Relaxed structures from a DFT study of the reaction O-H* + TiCl4 → O-TiCl3* + HCl (first ligand exchange) on hydroxylated α-Al2O3(1-102), with 4.1 terminal OH and 4.1 bridging OH per nm²

They can include metastable forms, forms that only their symmetry keeps from distorting, and reference structures, such as a clean host or a free molecule. Many lattices were held, and may come from another functional. Learned potentials proposed many of the starting structures, and made any amorphous part.

A slab (60 Al, 3 Cl, 19 H, 100 O and 1 Ti atoms), relaxed in r2SCAN+rVV10 with the first 65 atoms held:
183
Lattice="10.7983 0 0 0.6738 11.2722 0 0 0 30" pbc="T T F"
H 9.309 0.597 6
H 5.128 2.852 6.002
H 0.938 5.106 6
H 7.551 7.364 6.001
H 3.372 9.616 6.002
O 9.184 0.006 6.743
O 5 2.26 6.744
O 0.815 4.515 6.743
O 7.428 6.771 6.744
O 3.245 9.024 6.744
H 6.199 1.309 7.363
H 2.016 3.564 7.362
H 8.631 5.818 7.363
H 4.444 8.073 7.362
H 11.059 10.328 7.363
O 6.59 0.655 8.027
O 2.406 2.909 8.026
O 9.019 5.164 8.027
O 4.834 7.418 8.027
O 0.65 9.673 8.026
O 1.939 0.255 8.116
O 8.552 2.51 8.116
O 4.368 4.764 8.116
O 10.981 7.018 8.116
O 6.796 9.273 8.116
Al 8.48 0.653 8.254
Al 4.296 2.907 8.255
Al 10.91 5.162 8.255
Al 6.725 7.416 8.255
Al 2.541 9.671 8.255
Al 1.013 1.689 8.575
Al 7.627 3.944 8.575
Al 3.443 6.198 8.575
Al 10.056 8.452 8.575
Al 5.872 10.707 8.576
O 10.252 0.896 9.113
O 4.387 1.123 9.067
O 6.068 3.15 9.114
O 0.202 3.378 9.067
O 1.883 5.405 9.114
O 6.816 5.633 9.067
O 8.497 7.659 9.114
O 2.631 7.887 9.067
O 4.312 9.914 9.114
O 9.245 10.141 9.067
Al 2.867 0.288 9.807
Al 9.481 2.543 9.807
Al 5.297 4.797 9.807
Al 1.112 7.052 9.807
Al 7.726 9.306 9.807
Al 6.195 1.466 9.877
Al 2.01 3.721 9.877
Al 8.624 5.976 9.878
Al 4.439 8.23 9.877
Al 11.053 10.484 9.877
O 7.992 1.322 10.22
O 1.82 1.793 10.235
O 3.807 3.576 10.22
O 8.433 4.047 10.235
O 10.421 5.831 10.22
O 4.249 6.301 10.235
O 6.236 8.085 10.22
O 10.862 8.556 10.235
O 2.051 10.34 10.22
O 6.678 10.811 10.236
O 10.098 2.153 11.535
O 5.908 4.409 11.535
O 1.73 6.666 11.537
O 8.339 8.921 11.536
O 4.151 11.169 11.544
O 5.488 1.719 11.557
O 1.309 3.974 11.556
O 7.92 6.233 11.554
O 3.736 8.487 11.563
O 10.351 10.738 11.557
Al 8.586 0.926 11.9
Al 1.111 2.059 11.932
Al 4.399 3.177 11.902
Al 7.717 4.313 11.928
Al 11.02 5.431 11.9
Al 3.539 6.569 11.931
Al 6.829 7.69 11.901
Al 10.148 8.824 11.926
Al 2.651 9.95 11.907
Al 5.959 11.08 11.931
O 7.093 0.096 12.626
O 1.236 0.348 12.621
O 2.912 2.345 12.635
O 7.843 2.601 12.604
O 9.526 4.604 12.622
O 3.657 4.856 12.609
O 5.338 6.86 12.633
O 10.276 7.113 12.603
O 1.157 9.117 12.63
O 6.086 9.366 12.611
Al 3.038 0.636 13.339
Al 6.351 1.77 13.335
Al 9.657 2.891 13.299
Al 2.167 4.019 13.343
Al 5.465 5.139 13.303
Al 8.784 6.279 13.324
Al 1.286 7.398 13.298
Al 4.593 8.541 13.342
Al 7.891 9.659 13.303
Al 11.216 10.789 13.332
O 4.849 0.541 13.711
O 9.444 0.971 13.669
O 0.668 2.792 13.697
O 5.259 3.225 13.674
O 7.275 5.055 13.687
O 1.082 5.482 13.672
O 3.092 7.314 13.712
O 7.695 7.741 13.671
O 9.705 9.563 13.701
O 3.51 9.994 13.71
O 2.367 0.9 15.048
O 6.944 1.383 15.018
O 8.923 3.166 14.981
O 2.761 3.617 15.032
O 4.746 5.406 14.986
O 9.379 5.89 15.004
O 0.578 7.663 14.982
O 5.199 8.146 15.029
O 7.181 9.931 14.998
O 1.024 10.407 15.019
Al 8.737 1.248 15.341
Al 5.45 0.164 15.448
Al 1.296 2.385 15.434
Al 4.557 3.475 15.361
Al 7.887 4.669 15.415
Al 0.376 5.742 15.353
Al 3.693 6.884 15.428
Al 7.016 7.988 15.354
Al 10.299 9.124 15.409
Al 2.841 10.288 15.422
O 10.529 1.588 16.101
O 4.692 1.803 16.147
O 6.367 3.832 16.131
O 0.505 4.062 16.104
O 7.118 6.305 16.111
O 8.792 8.329 16.144
O 9.546 10.835 16.133
O 2.18 6.086 16.153
O 2.946 8.583 16.208
O 4.618 10.56 16.224
Al 9.755 3.277 16.626
Al 5.563 5.496 16.647
Al 1.361 7.767 16.659
Al 7.987 10.028 16.655
Al 3.171 1.001 16.841
Al 11.322 11.024 16.802
Al 4.758 8.751 16.882
Al 6.449 2.07 16.975
Al 2.262 4.304 16.989
Al 8.896 6.539 16.982
O 6.403 0.199 17.125
O 8.814 4.693 17.099
O 4.631 6.925 17.094
O 11.209 9.192 17.064
O 8.354 2.06 17.191
O 2.124 2.444 17.152
O 4.16 4.283 17.192
O 10.78 6.544 17.193
O 6.618 8.796 17.188
O 2.339 11.145 17.261
H 8.666 1.446 17.885
H 4.608 3.662 17.871
H 0.414 5.885 17.865
H 7.021 8.14 17.867
O 10.3 0.432 18.477
O 5.882 2.857 18.468
O 1.551 5.01 18.463
O 8.166 7.224 18.459
O 4.427 9.151 18.692
H 4.612 10.097 18.925
Ti 1.125 0.573 19.039
Cl 3.731 0.812 19.105
H 3.57 8.978 19.122
H 5.652 2.327 19.233
H 1.385 4.431 19.216
H 8.096 6.72 19.271
Cl 0.947 2.394 20.368
Cl 1.935 10.028 20.372

A slab (60 Al, 3 Cl, 19 H, 100 O and 1 Ti atoms), relaxed in r2SCAN+rVV10 with the first 65 atoms held:
183
Lattice="10.7983 0 0 0.6738 11.2722 0 0 0 30" pbc="T T F"
H 9.309 0.597 6
H 5.128 2.852 6.002
H 0.938 5.106 6
H 7.551 7.364 6.001
H 3.372 9.616 6.002
O 9.184 0.006 6.743
O 5 2.26 6.744
O 0.815 4.515 6.743
O 7.428 6.771 6.744
O 3.245 9.024 6.744
H 6.199 1.309 7.363
H 2.016 3.564 7.362
H 8.631 5.818 7.363
H 4.444 8.073 7.362
H 11.059 10.328 7.363
O 6.59 0.655 8.027
O 2.406 2.909 8.026
O 9.019 5.164 8.027
O 4.834 7.418 8.027
O 0.65 9.673 8.026
O 1.939 0.255 8.116
O 8.552 2.51 8.116
O 4.368 4.764 8.116
O 10.981 7.018 8.116
O 6.796 9.273 8.116
Al 8.48 0.653 8.254
Al 4.296 2.907 8.255
Al 10.91 5.162 8.255
Al 6.725 7.416 8.255
Al 2.541 9.671 8.255
Al 1.013 1.689 8.575
Al 7.627 3.944 8.575
Al 3.443 6.198 8.575
Al 10.056 8.452 8.575
Al 5.872 10.707 8.576
O 10.252 0.896 9.113
O 4.387 1.123 9.067
O 6.068 3.15 9.114
O 0.202 3.378 9.067
O 1.883 5.405 9.114
O 6.816 5.633 9.067
O 8.497 7.659 9.114
O 2.631 7.887 9.067
O 4.312 9.914 9.114
O 9.245 10.141 9.067
Al 2.867 0.288 9.807
Al 9.481 2.543 9.807
Al 5.297 4.797 9.807
Al 1.112 7.052 9.807
Al 7.726 9.306 9.807
Al 6.195 1.466 9.877
Al 2.01 3.721 9.877
Al 8.624 5.976 9.878
Al 4.439 8.23 9.877
Al 11.053 10.484 9.877
O 7.992 1.322 10.22
O 1.82 1.793 10.235
O 3.807 3.576 10.22
O 8.433 4.047 10.235
O 10.421 5.831 10.22
O 4.249 6.301 10.235
O 6.236 8.085 10.22
O 10.862 8.556 10.235
O 2.051 10.34 10.22
O 6.678 10.811 10.236
O 10.094 2.15 11.54
O 5.91 4.409 11.535
O 1.726 6.665 11.536
O 8.343 8.921 11.536
O 4.154 11.172 11.538
O 5.492 1.723 11.556
O 1.304 3.973 11.558
O 7.922 6.231 11.556
O 3.736 8.484 11.558
O 10.35 10.74 11.562
Al 8.586 0.928 11.902
Al 1.108 2.058 11.931
Al 4.399 3.18 11.901
Al 7.718 4.314 11.929
Al 11.018 5.435 11.904
Al 3.534 6.569 11.928
Al 6.833 7.689 11.9
Al 10.153 8.822 11.928
Al 2.65 9.946 11.904
Al 5.96 11.08 11.929
O 7.097 0.098 12.627
O 1.234 0.347 12.611
O 2.909 2.347 12.626
O 7.847 2.602 12.612
O 9.524 4.601 12.628
O 3.659 4.857 12.602
O 5.342 6.86 12.631
O 10.273 7.113 12.609
O 1.155 9.114 12.633
O 6.091 9.367 12.608
Al 3.038 0.639 13.324
Al 6.35 1.775 13.334
Al 9.654 2.889 13.311
Al 2.165 4.026 13.334
Al 5.462 5.144 13.306
Al 8.783 6.276 13.331
Al 1.287 7.395 13.314
Al 4.599 8.531 13.336
Al 7.894 9.659 13.3
Al 11.214 10.794 13.333
O 4.851 0.547 13.701
O 9.446 0.973 13.694
O 0.66 2.782 13.707
O 5.259 3.232 13.676
O 7.272 5.049 13.696
O 1.079 5.481 13.674
O 3.097 7.305 13.701
O 7.696 7.741 13.67
O 9.705 9.566 13.711
O 3.515 9.989 13.681
O 2.355 0.891 15.024
O 6.945 1.39 15.021
O 8.935 3.15 15.012
O 2.763 3.633 15
O 4.738 5.419 14.995
O 9.371 5.883 15.01
O 0.596 7.643 15.003
O 5.207 8.15 15.024
O 7.191 9.941 14.993
O 1.016 10.421 15.01
Al 5.454 0.167 15.432
Al 8.736 1.248 15.367
Al 1.304 2.389 15.433
Al 4.539 3.489 15.353
Al 7.883 4.665 15.426
Al 0.383 5.764 15.366
Al 3.667 6.901 15.438
Al 7.015 7.992 15.35
Al 10.324 9.097 15.399
Al 2.837 10.26 15.371
O 4.687 1.812 16.133
O 0.502 4.066 16.105
O 7.112 6.31 16.115
O 8.784 8.337 16.138
O 2.943 8.563 16.134
O 10.535 1.571 16.227
O 6.349 3.841 16.15
O 2.183 6.07 16.189
O 4.64 10.572 16.174
O 9.549 10.873 16.213
Al 5.549 5.516 16.648
Al 7.983 10.034 16.648
Al 9.766 3.291 16.658
Al 3.157 1.004 16.799
Al 1.387 7.75 16.803
Al 11.354 11.011 16.841
Al 4.751 8.801 16.859
Al 6.41 2.078 16.961
Al 2.239 4.283 16.996
Al 8.88 6.543 16.972
O 11.174 9.19 17.01
O 6.399 0.209 17.124
O 2.162 2.448 17.072
O 8.796 4.693 17.113
O 4.639 6.956 17.117
O 8.315 2.094 17.219
O 4.141 4.308 17.223
O 10.745 6.518 17.182
O 6.61 8.813 17.193
O 2.413 10.992 17.166
H 8.508 1.47 17.929
H 4.569 3.663 17.881
H 11.134 5.856 17.858
H 7.005 8.153 17.863
O 5.823 2.783 18.491
O 1.384 4.804 18.477
O 8.171 7.226 18.467
O 4.138 9.247 18.566
O 11.453 11.167 18.729
H 4.012 8.378 18.981
Ti 2.526 10.353 18.976
Cl 3.524 0.787 19.116
H 5.589 2.197 19.213
H 8.074 6.671 19.244
Cl 1.742 7.994 19.185
H 1.832 5.079 19.278
H 10.803 10.843 19.362
Cl 2.253 10.561 21.186

A slab (60 Al, 3 Cl, 19 H, 100 O and 1 Ti atoms), relaxed in r2SCAN+rVV10 with the first 65 atoms held:
183
Lattice="10.7983 0 0 0.6738 11.2722 0 0 0 30" pbc="T T F"
H 9.309 0.597 6
H 5.128 2.852 6.002
H 0.938 5.106 6
H 7.551 7.364 6.001
H 3.372 9.616 6.002
O 9.184 0.006 6.743
O 5 2.26 6.744
O 0.815 4.515 6.743
O 7.428 6.771 6.744
O 3.245 9.024 6.744
H 6.199 1.309 7.363
H 2.016 3.564 7.362
H 8.631 5.818 7.363
H 4.444 8.073 7.362
H 11.059 10.328 7.363
O 6.59 0.655 8.027
O 2.406 2.909 8.026
O 9.019 5.164 8.027
O 4.834 7.418 8.027
O 0.65 9.673 8.026
O 1.939 0.255 8.116
O 8.552 2.51 8.116
O 4.368 4.764 8.116
O 10.981 7.018 8.116
O 6.796 9.273 8.116
Al 8.48 0.653 8.254
Al 4.296 2.907 8.255
Al 10.91 5.162 8.255
Al 6.725 7.416 8.255
Al 2.541 9.671 8.255
Al 1.013 1.689 8.575
Al 7.627 3.944 8.575
Al 3.443 6.198 8.575
Al 10.056 8.452 8.575
Al 5.872 10.707 8.576
O 10.252 0.896 9.113
O 4.387 1.123 9.067
O 6.068 3.15 9.114
O 0.202 3.378 9.067
O 1.883 5.405 9.114
O 6.816 5.633 9.067
O 8.497 7.659 9.114
O 2.631 7.887 9.067
O 4.312 9.914 9.114
O 9.245 10.141 9.067
Al 2.867 0.288 9.807
Al 9.481 2.543 9.807
Al 5.297 4.797 9.807
Al 1.112 7.052 9.807
Al 7.726 9.306 9.807
Al 6.195 1.466 9.877
Al 2.01 3.721 9.877
Al 8.624 5.976 9.878
Al 4.439 8.23 9.877
Al 11.053 10.484 9.877
O 7.992 1.322 10.22
O 1.82 1.793 10.235
O 3.807 3.576 10.22
O 8.433 4.047 10.235
O 10.421 5.831 10.22
O 4.249 6.301 10.235
O 6.236 8.085 10.22
O 10.862 8.556 10.235
O 2.051 10.34 10.22
O 6.678 10.811 10.236
O 10.094 2.149 11.54
O 5.91 4.41 11.535
O 1.726 6.666 11.536
O 8.343 8.921 11.536
O 4.153 11.172 11.538
O 5.491 1.723 11.556
O 1.304 3.973 11.557
O 7.922 6.231 11.556
O 3.736 8.484 11.558
O 10.35 10.74 11.562
Al 8.586 0.928 11.901
Al 1.109 2.057 11.931
Al 4.399 3.18 11.901
Al 7.718 4.314 11.929
Al 11.019 5.436 11.903
Al 3.534 6.57 11.929
Al 6.832 7.689 11.9
Al 10.153 8.822 11.928
Al 2.651 9.946 11.905
Al 5.959 11.08 11.929
O 7.096 0.098 12.627
O 1.235 0.347 12.613
O 2.91 2.347 12.627
O 7.846 2.602 12.611
O 9.525 4.601 12.628
O 3.659 4.857 12.602
O 5.342 6.861 12.63
O 10.274 7.113 12.61
O 1.155 9.113 12.635
O 6.09 9.367 12.608
Al 3.037 0.639 13.327
Al 6.349 1.775 13.333
Al 9.655 2.889 13.308
Al 2.165 4.026 13.334
Al 5.462 5.145 13.305
Al 8.783 6.277 13.331
Al 1.287 7.395 13.316
Al 4.598 8.532 13.337
Al 7.894 9.659 13.3
Al 11.215 10.793 13.333
O 4.85 0.547 13.701
O 9.446 0.972 13.693
O 0.661 2.782 13.705
O 5.26 3.232 13.676
O 7.273 5.051 13.694
O 1.08 5.481 13.674
O 3.096 7.305 13.704
O 7.696 7.741 13.669
O 9.705 9.565 13.711
O 3.515 9.991 13.683
O 2.355 0.895 15.03
O 6.943 1.388 15.019
O 8.932 3.149 15.006
O 2.764 3.634 15.003
O 4.739 5.421 14.992
O 9.371 5.885 15.011
O 0.596 7.639 15.007
O 5.206 8.152 15.024
O 7.19 9.94 14.992
O 1.018 10.421 15.011
Al 7.013 7.993 15.349
Al 5.451 0.166 15.433
Al 8.733 1.245 15.363
Al 1.304 2.394 15.435
Al 4.542 3.489 15.354
Al 7.883 4.665 15.422
Al 0.384 5.762 15.365
Al 3.667 6.902 15.441
Al 10.325 9.095 15.399
Al 2.838 10.26 15.375
O 4.686 1.811 16.133
O 6.356 3.84 16.146
O 0.498 4.063 16.091
O 7.114 6.31 16.114
O 8.783 8.336 16.137
O 2.942 8.562 16.138
O 10.535 1.572 16.225
O 2.18 6.068 16.198
O 4.639 10.571 16.176
O 9.548 10.873 16.211
Al 9.763 3.291 16.645
Al 5.551 5.515 16.646
Al 7.983 10.034 16.647
Al 3.155 1.008 16.806
Al 1.388 7.752 16.814
Al 11.353 11.011 16.839
Al 4.751 8.801 16.864
Al 6.411 2.077 16.959
Al 2.252 4.293 16.991
Al 8.876 6.544 16.968
O 11.171 9.191 17.009
O 6.4 0.209 17.123
O 2.158 2.456 17.086
O 8.8 4.692 17.113
O 4.641 6.955 17.114
O 8.316 2.093 17.213
O 4.154 4.3 17.204
O 10.743 6.52 17.191
O 6.611 8.813 17.194
O 2.412 10.994 17.169
H 8.511 1.467 17.921
H 4.578 3.665 17.873
H 11.109 5.869 17.875
H 7.006 8.154 17.864
O 5.831 2.786 18.489
O 1.49 4.886 18.487
O 8.172 7.226 18.466
O 4.137 9.243 18.569
O 11.441 11.17 18.726
H 4.01 8.374 18.981
Ti 2.516 10.344 18.978
Cl 3.541 0.778 19.109
H 5.587 2.201 19.209
H 8.074 6.677 19.246
Cl 1.733 8.028 19.197
H 1.467 4.351 19.281
H 10.79 10.827 19.347
Cl 2.253 10.596 21.185

A slab (60 Al, 3 Cl, 19 H, 100 O and 1 Ti atoms), relaxed in r2SCAN+rVV10 with the first 65 atoms held:
183
Lattice="10.7983 0 0 0.6738 11.2722 0 0 0 30" pbc="T T F"
H 9.309 0.597 6
H 5.128 2.852 6.002
H 0.938 5.106 6
H 7.551 7.364 6.001
H 3.372 9.616 6.002
O 9.184 0.006 6.743
O 5 2.26 6.744
O 0.815 4.515 6.743
O 7.428 6.771 6.744
O 3.245 9.024 6.744
H 6.199 1.309 7.363
H 2.016 3.564 7.362
H 8.631 5.818 7.363
H 4.444 8.073 7.362
H 11.059 10.328 7.363
O 6.59 0.655 8.027
O 2.406 2.909 8.026
O 9.019 5.164 8.027
O 4.834 7.418 8.027
O 0.65 9.673 8.026
O 1.938 0.255 8.116
O 8.552 2.51 8.116
O 4.368 4.764 8.116
O 10.981 7.018 8.116
O 6.796 9.273 8.116
Al 8.48 0.653 8.254
Al 4.296 2.907 8.255
Al 10.91 5.162 8.255
Al 6.725 7.416 8.255
Al 2.541 9.671 8.254
Al 1.013 1.689 8.575
Al 7.627 3.944 8.575
Al 3.443 6.198 8.575
Al 10.056 8.452 8.575
Al 5.872 10.707 8.576
O 10.252 0.896 9.113
O 4.387 1.123 9.067
O 6.068 3.15 9.114
O 0.202 3.378 9.067
O 1.883 5.405 9.114
O 6.816 5.632 9.067
O 8.497 7.659 9.114
O 2.631 7.887 9.067
O 4.312 9.914 9.114
O 9.245 10.141 9.067
Al 2.867 0.288 9.807
Al 9.481 2.543 9.807
Al 5.297 4.797 9.807
Al 1.112 7.052 9.807
Al 7.726 9.306 9.807
Al 6.195 1.466 9.877
Al 2.01 3.721 9.877
Al 8.624 5.976 9.878
Al 4.439 8.23 9.877
Al 11.053 10.484 9.877
O 7.992 1.322 10.22
O 1.82 1.793 10.235
O 3.807 3.576 10.22
O 8.433 4.047 10.235
O 10.421 5.831 10.22
O 4.249 6.301 10.235
O 6.236 8.085 10.22
O 10.862 8.556 10.235
O 2.051 10.34 10.22
O 6.678 10.811 10.236
O 10.093 2.149 11.542
O 5.916 4.408 11.532
O 1.722 6.668 11.536
O 8.337 8.919 11.536
O 4.152 11.173 11.537
O 5.494 1.72 11.555
O 1.306 3.978 11.556
O 7.925 6.232 11.558
O 3.735 8.487 11.555
O 10.352 10.738 11.56
Al 8.592 0.927 11.906
Al 1.1 2.061 11.932
Al 4.406 3.178 11.9
Al 7.727 4.309 11.932
Al 11.012 5.433 11.901
Al 3.533 6.568 11.927
Al 6.837 7.691 11.902
Al 10.142 8.827 11.922
Al 2.646 9.945 11.901
Al 5.966 11.081 11.928
O 7.099 0.093 12.63
O 1.227 0.345 12.62
O 2.91 2.348 12.623
O 7.853 2.597 12.619
O 9.528 4.598 12.633
O 3.661 4.857 12.6
O 5.343 6.86 12.623
O 10.273 7.118 12.613
O 1.152 9.12 12.646
O 6.091 9.369 12.612
Al 3.041 0.64 13.305
Al 6.358 1.769 13.34
Al 9.649 2.886 13.341
Al 2.17 4.028 13.327
Al 5.477 5.142 13.295
Al 8.776 6.279 13.338
Al 1.277 7.399 13.308
Al 4.601 8.533 13.326
Al 7.881 9.658 13.322
Al 11.214 10.789 13.348
O 4.853 0.533 13.695
O 9.457 0.963 13.704
O 0.664 2.804 13.701
O 5.264 3.227 13.664
O 7.285 5.041 13.692
O 1.075 5.49 13.674
O 3.087 7.308 13.692
O 7.698 7.744 13.685
O 9.699 9.569 13.691
O 3.505 9.988 13.671
O 2.309 0.899 14.988
O 6.962 1.376 15.015
O 8.961 3.137 15.049
O 2.761 3.635 15.005
O 4.756 5.409 14.976
O 9.385 5.887 15.007
O 0.553 7.693 15.017
O 5.186 8.145 15.007
O 7.225 9.907 15.038
O 1.002 10.349 15.091
Al 4.558 3.493 15.343
Al 0.36 5.699 15.349
Al 5.482 0.121 15.423
Al 8.749 1.249 15.402
Al 1.275 2.432 15.432
Al 7.904 4.63 15.426
Al 3.73 6.905 15.403
Al 6.993 8.021 15.377
Al 10.238 9.153 15.377
Al 2.853 10.239 15.358
O 4.678 1.809 16.08
O 6.362 3.823 16.136
O 0.511 4.057 16.146
O 2.194 6.065 16.112
O 7.11 6.317 16.087
O 2.916 8.554 16.123
O 4.614 10.574 16.135
O 10.566 1.574 16.16
O 8.828 8.32 16.211
O 9.595 10.797 16.178
Al 3.146 1.013 16.635
Al 5.571 5.511 16.64
Al 1.422 7.667 16.621
Al 9.77 3.268 16.842
Al 6.427 2.045 16.935
Al 7.99 10.027 16.86
Al 11.409 11.136 16.854
Al 2.295 4.296 16.979
Al 8.863 6.522 16.971
Al 4.698 8.786 16.978
O 6.312 0.207 17.076
O 2.215 2.44 17.107
O 8.761 4.703 17.077
O 4.618 6.934 17.094
O 4.177 4.291 17.179
O 10.795 6.549 17.217
O 6.566 8.759 17.196
O 2.445 11.039 17.168
O 8.31 1.945 17.27
O 11.298 9.148 17.255
H 4.578 3.642 17.855
H 0.439 5.897 17.878
H 6.941 8.108 17.876
H 2.834 10.406 17.873
H 10.676 9.003 17.99
O 5.753 2.71 18.454
O 1.687 5.087 18.461
O 8.141 7.114 18.482
O 3.969 9.467 18.458
O 10.295 0.26 18.559
Ti 8.878 1.125 18.921
Cl 10.239 3.125 19.118
Cl 8.593 10.072 19.07
H 1.49 4.545 19.228
H 8.061 6.521 19.232
H 5.685 2.204 19.266
H 3.963 9.006 19.298
Cl 8.093 1.458 20.999

A slab (60 Al, 3 Cl, 19 H, 100 O and 1 Ti atoms), relaxed in r2SCAN+rVV10 with the first 65 atoms held:
183
Lattice="10.7983 0 0 0.6738 11.2722 0 0 0 30" pbc="T T F"
H 9.309 0.597 6
H 5.128 2.852 6.002
H 0.938 5.107 6
H 7.551 7.364 6.001
H 3.372 9.616 6.002
O 9.184 0.007 6.743
O 5 2.26 6.744
O 0.815 4.515 6.743
O 7.429 6.771 6.744
O 3.245 9.024 6.744
H 6.199 1.309 7.363
H 2.016 3.564 7.362
H 8.631 5.818 7.363
H 4.444 8.073 7.362
H 11.059 10.328 7.363
O 6.59 0.655 8.027
O 2.406 2.909 8.026
O 9.019 5.164 8.027
O 4.834 7.418 8.027
O 0.65 9.673 8.026
O 1.939 0.255 8.116
O 8.552 2.51 8.116
O 4.368 4.764 8.116
O 10.981 7.018 8.116
O 6.797 9.273 8.116
Al 8.48 0.653 8.254
Al 4.296 2.907 8.255
Al 10.91 5.162 8.255
Al 6.725 7.416 8.255
Al 2.541 9.671 8.255
Al 1.013 1.689 8.575
Al 7.627 3.944 8.575
Al 3.443 6.198 8.575
Al 10.056 8.452 8.575
Al 5.872 10.707 8.576
O 10.252 0.896 9.113
O 4.387 1.123 9.067
O 6.068 3.151 9.114
O 0.202 3.378 9.067
O 1.883 5.405 9.114
O 6.816 5.633 9.067
O 8.497 7.659 9.114
O 2.631 7.887 9.067
O 4.312 9.914 9.114
O 9.245 10.141 9.067
Al 2.867 0.289 9.807
Al 9.481 2.543 9.807
Al 5.297 4.797 9.807
Al 1.112 7.052 9.807
Al 7.726 9.307 9.807
Al 6.195 1.467 9.877
Al 2.01 3.721 9.877
Al 8.624 5.976 9.878
Al 4.439 8.23 9.877
Al 11.053 10.484 9.877
O 7.992 1.322 10.22
O 1.82 1.793 10.235
O 3.807 3.576 10.22
O 8.433 4.047 10.235
O 10.421 5.831 10.22
O 4.249 6.301 10.235
O 6.236 8.085 10.22
O 10.862 8.556 10.235
O 2.051 10.34 10.22
O 6.678 10.811 10.236
O 10.094 2.149 11.54
O 5.91 4.41 11.535
O 1.726 6.666 11.536
O 8.343 8.921 11.537
O 4.153 11.172 11.538
O 5.492 1.723 11.556
O 1.304 3.973 11.557
O 7.922 6.231 11.556
O 3.736 8.485 11.558
O 10.351 10.74 11.562
Al 8.586 0.928 11.901
Al 1.109 2.058 11.931
Al 4.399 3.18 11.901
Al 7.718 4.314 11.929
Al 11.019 5.436 11.903
Al 3.534 6.57 11.928
Al 6.832 7.689 11.9
Al 10.153 8.822 11.928
Al 2.651 9.946 11.905
Al 5.959 11.081 11.929
O 7.096 0.098 12.627
O 1.235 0.347 12.613
O 2.91 2.347 12.627
O 7.847 2.602 12.611
O 9.525 4.601 12.628
O 3.659 4.857 12.602
O 5.342 6.861 12.63
O 10.274 7.113 12.61
O 1.155 9.113 12.635
O 6.09 9.367 12.608
Al 3.037 0.64 13.327
Al 6.349 1.775 13.333
Al 9.655 2.889 13.308
Al 2.165 4.026 13.334
Al 5.462 5.145 13.305
Al 8.784 6.277 13.331
Al 1.288 7.395 13.316
Al 4.598 8.532 13.337
Al 7.894 9.659 13.3
Al 11.215 10.794 13.333
O 4.85 0.547 13.701
O 9.446 0.972 13.693
O 0.661 2.782 13.705
O 5.26 3.232 13.675
O 7.273 5.051 13.694
O 1.08 5.481 13.674
O 3.096 7.306 13.704
O 7.696 7.741 13.669
O 9.705 9.565 13.711
O 3.515 9.991 13.684
O 2.355 0.896 15.03
O 6.943 1.388 15.019
O 8.932 3.149 15.006
O 2.764 3.634 15.003
O 4.739 5.421 14.992
O 9.371 5.885 15.011
O 0.596 7.639 15.008
O 5.206 8.152 15.024
O 7.19 9.94 14.992
O 1.018 10.421 15.011
Al 7.013 7.993 15.349
Al 5.452 0.167 15.433
Al 8.733 1.245 15.363
Al 1.304 2.394 15.435
Al 4.542 3.489 15.354
Al 7.883 4.665 15.422
Al 0.384 5.763 15.365
Al 3.667 6.902 15.441
Al 10.325 9.095 15.399
Al 2.838 10.26 15.375
O 4.687 1.811 16.133
O 6.355 3.84 16.145
O 0.498 4.064 16.091
O 7.114 6.31 16.113
O 8.783 8.336 16.137
O 2.942 8.562 16.138
O 10.535 1.573 16.225
O 2.18 6.068 16.199
O 4.639 10.572 16.175
O 9.548 10.873 16.211
Al 9.763 3.291 16.645
Al 5.551 5.516 16.646
Al 7.983 10.034 16.648
Al 3.155 1.008 16.806
Al 1.388 7.752 16.815
Al 11.353 11.011 16.839
Al 4.751 8.801 16.863
Al 6.411 2.077 16.96
Al 2.252 4.294 16.991
Al 8.876 6.544 16.969
O 11.171 9.191 17.01
O 6.4 0.209 17.123
O 2.157 2.456 17.085
O 8.8 4.692 17.113
O 4.641 6.955 17.114
O 8.316 2.093 17.213
O 4.154 4.301 17.204
O 10.743 6.52 17.192
O 6.611 8.814 17.194
O 2.412 10.994 17.169
H 8.511 1.467 17.92
H 4.578 3.666 17.873
H 11.109 5.869 17.876
H 7.005 8.153 17.864
O 5.833 2.787 18.489
O 1.49 4.886 18.487
O 8.169 7.223 18.467
O 4.138 9.244 18.569
O 11.444 11.173 18.727
H 4.01 8.374 18.981
Ti 2.517 10.346 18.978
Cl 3.541 0.782 19.108
H 5.589 2.202 19.209
H 8.066 6.669 19.242
Cl 1.735 8.029 19.196
H 1.466 4.351 19.281
H 10.793 10.834 19.351
Cl 2.258 10.599 21.186
